DFT results

* BaSe₂S (space group P2₁), temperature: 300, bands: hse06, carriers: holes, doping: 19: phonons at Γ and the response to a field (r2SCAN) zero-frequency dielectric constant ε(0) given to AMSET 13.0, effective polar optical phonon energy 18 meV
* Zn₂CdSe₃ (space group Cc): phonons at Γ and the response to a field (r2SCAN+rVV10) zero-frequency dielectric constant ε(0) given to AMSET 9.6, effective polar optical phonon energy 28 meV
* Be₂HgSe₃ (space group Cc): phonons at Γ and the response to a field (r2SCAN) zero-frequency dielectric constant ε(0) given to AMSET 11.7, effective polar optical phonon energy 22 meV
* Sr₃SbBr₃ (space group Pm-3m): phonons at Γ and the response to a field (r2SCAN+rVV10) zero-frequency dielectric constant ε(0) given to AMSET 9.2, effective polar optical phonon energy 19 meV
* ZrBiO₄ (space group P-1): phonons at Γ and the response to a field (r2SCAN) zero-frequency dielectric constant ε(0) given to AMSET 29.4, effective polar optical phonon energy 61 meV
* InGeSe (space group R-3m): phonons at Γ and the response to a field (r2SCAN+rVV10) zero-frequency dielectric constant ε(0) given to AMSET 11.5, effective polar optical phonon energy 24 meV
* Ag2MgSiTe4 (space group I-42m): phonons at Γ and the response to a field (r2SCAN+rVV10) zero-frequency dielectric constant ε(0) given to AMSET 9.8, effective polar optical phonon energy 28 meV
* Zn₂HgSe₃ (space group Imm2), temperature: 600, bands: hse06, carriers: electrons, doping: 19: phonons at Γ and the response to a field (r2SCAN+rVV10) zero-frequency dielectric constant ε(0) given to AMSET 13.1, effective polar optical phonon energy 18 meV
* Zn₂GeS₄ (space group I-42m): phonons at Γ and the response to a field (r2SCAN) zero-frequency dielectric constant ε(0) given to AMSET 8.3, effective polar optical phonon energy 35 meV
* ε-In₂S₃, temperature: 300, bands: hse06, carriers: holes, doping: 19: phonons at Γ and the response to a field (r2SCAN) zero-frequency dielectric constant ε(0) given to AMSET 18.8, effective polar optical phonon energy 35 meV
* Zn3TeS2 (space group Cc): phonons at Γ and the response to a field (r2SCAN) zero-frequency dielectric constant ε(0) given to AMSET 9.6, effective polar optical phonon energy 36 meV
* TlYP2Se6 (space group P21): phonons at Γ and the response to a field (r2SCAN+rVV10) zero-frequency dielectric constant ε(0) given to AMSET 12.5, effective polar optical phonon energy 15 meV
* Cu2BeSiTe4 (space group I-42m): phonons at Γ and the response to a field (r2SCAN) zero-frequency dielectric constant ε(0) given to AMSET 12.1, effective polar optical phonon energy 39 meV
* AlIn₃Sb₄ (space group I-42m): phonons at Γ and the response to a field (r2SCAN+rVV10) zero-frequency dielectric constant ε(0) given to AMSET 15.2, effective polar optical phonon energy 22 meV
* ZnMg₂Se₂S (space group Cmc2₁): phonons at Γ and the response to a field (r2SCAN+rVV10) zero-frequency dielectric constant ε(0) given to AMSET 7.4, effective polar optical phonon energy 41 meV
* InSiTe₃ (space group P-31m): phonons at Γ and the response to a field (r2SCAN+rVV10) zero-frequency dielectric constant ε(0) given to AMSET 17.3, effective polar optical phonon energy 17 meV